trigonal ordered W₀.₅Mo₀.₅Te₂ (#164), +1.5% (0001) biaxial strain, out-of-plane dimension fixed; GLLB-SC; calculated band gap: 1.08 eV
Al3PAs2 (Imm2), on the lattice of Ga3PAs2; r2SCAN; calculated band gap: 1.76 eV
monoclinic ordered VTa₀.₅Nb₀.₅C₂ (#12); PBE; calculated band gap: 0.00 eV
trigonal ordered Si₀.₅Ge₀.₅ (#156); HSE06; calculated band gap: 0.98 eV; vs experiment: Si0.5Ge0.5 (alloy, amorphous): optical gap = 1.45 eV (film, hydrogenated a-Si,Ge:H, about 50 at.% Ge, glow discharge, Tauc plot)
MgNiZn (Imma), at 9 GPa; PBE; calculated band gap: 0.00 eV
hexagonal Hf₅Si₃ (#193), using the Ti₅Si₃ cell parameters; PBE; calculated band gap: 0.00 eV
C (carbon), 2D slab; SCC-DFTB+LJ (tight binding); calculated band gap: 0.00 eV
orthorhombic AuO₂ (gold dioxide) (#63), [100] axis strained uniaxially by +0.8%; PBE+D4; calculated band gap: 0.00 eV